According to Meep, on r2SCAN, Zr2Co6C (space group Fm-3m) has an extinction ratio of the wire-grid polariser at a wavelength of 193 nm of 17.2 dB and an optical transmission through the wire-grid polarizer (WGP) at 193 nm of 32 %.

According to Meep, on r2SCAN, Ca6In2O (space group Fm-3m) has an extinction ratio of the wire-grid polariser at a wavelength of 193 nm of 5.0 dB and an optical transmission through the wire-grid polarizer (WGP) at 193 nm of 19 %.

According to Meep, on r2SCAN, cubic yttrium copper ruthenium oxide YCu3Ru4O12 (space group No. 204) has an extinction ratio of the wire-grid polariser at a wavelength of 193 nm of 28.9 dB and an optical transmission through the wire-grid polarizer (WGP) at 193 nm of 31 %.

According to Meep, on r2SCAN, 3R-CaSi2 (space group R-3m) has an extinction ratio of the wire-grid polariser at a wavelength of 193 nm of 12.8 dB and an optical transmission through the wire-grid polarizer (WGP) at 193 nm of 29 %.

According to Meep, on r2SCAN, hexagonal zirconium tin phosphide Zr5Sn3P (space group No. 193) has an extinction ratio of the wire-grid polariser at a wavelength of 193 nm of 21.6 dB and an optical transmission through the wire-grid polarizer (WGP) at 193 nm of 32 %.

At the Meep, on r2SCAN+U level, monoclinic copper manganese oxide Cu5Mn7O16 (space group No. 12) (gap: HSE06, wavelength: 193, period: 100, width: 30, height: 150) shows an extinction ratio of the wire-grid polariser at a wavelength of 193 nm of 19.2 dB and an optical transmission through the wire-grid polarizer (WGP) at 193 nm of 32 %.

According to Meep, on r2SCAN with the gap of G₀W₀@r2SCAN, monoclinic Na2Er2B2SeO10 (space group No. 14) (gap: G0W0, wavelength: 193, period: 100, width: 30, height: 150) has an extinction ratio of the wire-grid polariser at a wavelength of 193 nm of 7.1 dB and an optical transmission through the wire-grid polarizer (WGP) at 193 nm of 64 %.

According to Meep, on r2SCAN+rVV10, tetragonal zirconium zinc antimonide Zr2ZnSb3 (space group No. 115) has an extinction ratio of the wire-grid polariser at a wavelength of 193 nm of 16.8 dB and an optical transmission through the wire-grid polarizer (WGP) at 193 nm of 32 %.

According to Meep, on r2SCAN with the gap of HSE06, monoclinic Sc2GeO5 (space group No. 15) has an extinction ratio of the wire-grid polariser at a wavelength of 193 nm of 1.7 dB and an optical transmission through the wire-grid polarizer (WGP) at 193 nm of 87 %.

At the Meep, on r2SCAN+U with the gap of HSE06 level, triclinic Li2Cu5Si4O14 (space group No. 2) shows an extinction ratio of the wire-grid polariser at a wavelength of 193 nm of 6.2 dB and an optical transmission through the wire-grid polarizer (WGP) at 193 nm of 63 %.

According to Meep, on r2SCAN+rVV10, monoclinic indium telluride In5Te6 (space group No. 12) has an extinction ratio of the wire-grid polariser at a wavelength of 193 nm of 15.0 dB and an optical transmission through the wire-grid polarizer (WGP) at 193 nm of 26 %.

At the Meep, on r2SCAN+rVV10 level, Magnéli phase V6O11 (gap: HSE06, wavelength: 193, period: 100, width: 30, height: 250) (remark: a lower bound) shows an extinction ratio of the wire-grid polariser at a wavelength of 193 nm of 60.9 dB.

According to Meep, on r2SCAN, trigonal intermetallic Sc3Ir2 (space group No. 164) has an extinction ratio of the wire-grid polariser at a wavelength of 193 nm of 15.9 dB and an optical transmission through the wire-grid polarizer (WGP) at 193 nm of 31 %.

According to Meep, on r2SCAN with the gap of HSE06, olivine-type LiScSiO4 has an extinction ratio of the wire-grid polariser at a wavelength of 193 nm of 0.0 dB and an optical transmission through the wire-grid polarizer (WGP) at 193 nm of 96 %.

At the Meep, on r2SCAN level, hexagonal magnesium indium nitride Mg2InN (space group No. 194) shows an extinction ratio of the wire-grid polariser at a wavelength of 193 nm of 3.9 dB and an optical transmission through the wire-grid polarizer (WGP) at 193 nm of 17 %.

According to Meep, on r2SCAN, 3R-calcium digermanide has an extinction ratio of the wire-grid polariser at a wavelength of 193 nm of 11.6 dB and an optical transmission through the wire-grid polarizer (WGP) at 193 nm of 27 %.

At the Meep, on r2SCAN level, tetragonal bismuth indium telluride BiIn4Te3 (space group No. 139) shows an extinction ratio of the wire-grid polariser at a wavelength of 193 nm of 13.3 dB and an optical transmission through the wire-grid polarizer (WGP) at 193 nm of 26 %.

At the Meep, on r2SCAN level, Ca3Be2Ge4 (space group C2/m) shows an extinction ratio of the wire-grid polariser at a wavelength of 193 nm of 16.6 dB and an optical transmission through the wire-grid polarizer (WGP) at 193 nm of 28 %.

At the Meep, on r2SCAN level, rhombohedral nickel copper silicide Ni2CuSi4 (space group No. 166) shows an extinction ratio of the wire-grid polariser at a wavelength of 193 nm of 20.6 dB and an optical transmission through the wire-grid polarizer (WGP) at 193 nm of 34 %.

At the Meep, on r2SCAN with the gap of HSE06 level, Gd3Al5O12 (space group Ia-3d) shows an extinction ratio of the wire-grid polariser at a wavelength of 193 nm of 2.2 dB and an optical transmission through the wire-grid polarizer (WGP) at 193 nm of 85 %.

According to Meep, on r2SCAN, Sc2GeS (space group R-3m) has an extinction ratio of the wire-grid polariser at a wavelength of 193 nm of 21.3 dB and an optical transmission through the wire-grid polarizer (WGP) at 193 nm of 28 %.

According to Meep, on r2SCAN, tetragonal Sc2GeP (space group No. 141) has an extinction ratio of the wire-grid polariser at a wavelength of 193 nm of 19.5 dB and an optical transmission through the wire-grid polarizer (WGP) at 193 nm of 27 %.

According to Meep, on r2SCAN+rVV10, orthorhombic calcium yttrium mercury telluride CaY4Hg2Te2 (space group No. 64) has an extinction ratio of the wire-grid polariser at a wavelength of 193 nm of 19.2 dB and an optical transmission through the wire-grid polarizer (WGP) at 193 nm of 28 %.

At the Meep, on r2SCAN with the gap of HSE06 level, tetragonal calcium zirconium oxide Ca3Zr2O7 (space group No. 139) shows an extinction ratio of the wire-grid polariser at a wavelength of 193 nm of 16.1 dB and an optical transmission through the wire-grid polarizer (WGP) at 193 nm of 26 %.

According to Meep, on r2SCAN with the gap of HSE06, tetragonal LiInO2 (lithium indate) (space group No. 141) has an extinction ratio of the wire-grid polariser at a wavelength of 193 nm of 12.9 dB and an optical transmission through the wire-grid polarizer (WGP) at 193 nm of 49 %.

At the Meep, on r2SCAN with the gap of HSE06 level, cubic NaSrZrSbO6 (space group No. 216) shows an extinction ratio of the wire-grid polariser at a wavelength of 193 nm of 2.0 dB and an optical transmission through the wire-grid polarizer (WGP) at 193 nm of 81 %.

According to Meep, on r2SCAN with the gap of HSE06, rhombohedral AlGeSe (space group No. 166) has an extinction ratio of the wire-grid polariser at a wavelength of 193 nm of 21.7 dB and an optical transmission through the wire-grid polarizer (WGP) at 193 nm of 34 %.

According to Meep, on r2SCAN, triclinic intermetallic Ag3Au2 (space group No. 2) has an extinction ratio of the wire-grid polariser at a wavelength of 193 nm of 10.0 dB and an optical transmission through the wire-grid polarizer (WGP) at 193 nm of 23 %.

According to Meep, on r2SCAN with the gap of HSE06, Ca2InOsO6 (space group P21/c) has an extinction ratio of the wire-grid polariser at a wavelength of 193 nm of 13.2 dB and an optical transmission through the wire-grid polarizer (WGP) at 193 nm of 47 %.

According to an index that was given by hand, CuMn2O5 (space group C2/c) (gap: HSE06, wavelength: 193, period: 100, width: 30, height: 150) (remark: with an index that was given by hand) has an extinction ratio of the wire-grid polariser at a wavelength of 193 nm of 37.3 dB, an optical transmission through the wire-grid polarizer (WGP) at 193 nm of 27 %, a film refractive index at 193 nm of 2.19 and an imaginary part of the film's refractive index at 193 nm of 1.34.

According to Meep, on r2SCAN, orthorhombic intermetallic LaAg4Ga2 (space group No. 65) has an extinction ratio of the wire-grid polariser at a wavelength of 193 nm of 9.8 dB and an optical transmission through the wire-grid polarizer (WGP) at 193 nm of 25 %.

According to Meep, on r2SCAN+rVV10, tetragonal lanthanum tin oxide La10Sn4O3 (space group No. 139) has an extinction ratio of the wire-grid polariser at a wavelength of 193 nm of 10.8 dB and an optical transmission through the wire-grid polarizer (WGP) at 193 nm of 25 %.